First-principles data

Q: What does r2SCAN+D3(BJ)-ATM+SOC give for neutral Pt$_\text{Bi}$ in hexagonal BaPtBi (P$\bar{6}$m2, No. 187) (24-site supercell)?
A: The electronic density of states near the Fermi level (within about 0.4 eV) is 0.640 states/eV per atom.

Q: What does MVS give for the cubic ZrB$_{12}$(001) surface (Fm$\bar{3}$m, No. 225) (11.0 Å thick layer)?
A: The electronic density of states near the Fermi level (within about 0.2 eV) is 0.152 states/eV per atom.

Q: What does PBEsol give for neutral Vac$_\text{Sn}$ (10-fold site) in trigonal Y$_{3}$NiSn$_{5}$ (P31m, No. 157) (27-atom cell, chemical potentials of the pure elements)?
A: The E$_{form}$ is 0.93 eV.

Q: What does HSE06+D3(BJ) give for triclinic In$_{2}$Ga$_{2}$Se$_{5}$Te (P1, No. 1)?
A: The calculated largest energy gap near the Fermi level is 0.908 eV and the calculated energy gap between occupied and unoccupied states is 0.908 eV.

Q: What does PBEsol give for rhombohedral calcium mercury iodide CaHgI2 (R-3m) (remark: doubtful: it relaxed to a cell whose proportions differ from the given one's by over 8%)?
A: The directional harmonic mean hole mass ⟨1/m$_{h}$*⟩⁻¹ is 0.535 m₀, the G$_{VRH}$ is 5.06 GPa, the Hill-averaged Young's modulus is 12.59 GPa, the c$_{11}$ is 20.65 GPa and the c$_{12}$ is 5.14 GPa.

Task: estimate the HISS result for the hexagonal La$_{2}$PdAgGe$_{2}$(11$\bar{2}$0) surface (P$\bar{6}$m2, No. 187) (11.0 Å thick layer) (remark: doubtful: it includes the strain energy of another functional's geometry).
Answer: E$_{surf}$ 1.25 J m-2

Task: estimate the PBEsol result for a neutral In-on-Ca antisite in Ca2Cu3InGa4 (P-4m2) (30-atom cell).
Answer: electronic density of states near the Fermi level (within about 0.4 eV) 0.407 states/eV per atom

Task: estimate the optPBE-vdW result for Hf substituting for Mo in cubic perovskite BaMoO3 (Pm-3m) (1 in 8) (remark: doubtful: it includes the strain energy of another functional's geometry).
Answer: energy of substitution -4.56 eV

Task: estimate the mBEEF result for neutral Vac$_\text{Ge}$ in tetragonal SrMgGaGe$_{2}$ (I$\bar{4}$m2, No. 119) (25-atom cell, chemical potentials of the pure elements) (remark: doubtful: it includes the strain energy of another functional's geometry).
Answer: E$_{form}$ 0.48 eV

Task: estimate the PBEsol result for the tetragonal Ti$_{3}$Ir$_{2}$Pd(101) surface (P4/mmm, No. 123) (11.1 Å thick layer).
Answer: electronic density of states near the Fermi level (within about 0.2 eV) 1.024 states/eV per atom

Q: What does r2SCAN give for the orthorhombic LiCaBi(100) surface (Pnma, No. 62) (15.4 Å thick layer)?
A: The E$_{surf}$ is 0.88 J m-2.

Task: estimate the LAK result for the rhombohedral ScInS$_{2}$(11$\bar{2}$0) surface (R$\bar{3}$m, No. 166) (7.4 Å thick layer).
Answer: ionisation energy 4.91 eV

Task: estimate the HSE12s result for Lu substituting for In in InBi (P4/nmm) (12.5% Lu).
Answer: electronic density of states near the Fermi level (within about 0.4 eV) 0.295 states/eV per atom

Q: What does PBEsol give for orthorhombic Mn$_{6}$Co$_{5}$Ni (Immm, No. 71)?
A: The total magnetic moment per atom is 2.07 μ_B/atom.

Q: What does r2SCAN+SOC give for In$_\text{Ag}$ (site 3 of 3) in monoclinic Ba$_{6}$Ag$_{5}$Ga (C2/m, No. 12) (on 1 of 10 sublattice sites) (remark: doubtful: it includes the strain energy of another functional's geometry)?
A: The energy of substitution is -0.58 eV.

Q: What does HSE06 give for tetragonal TiMoN (P4/nmm, No. 129)?
A: The calculated band-gap energy is 0.00 eV.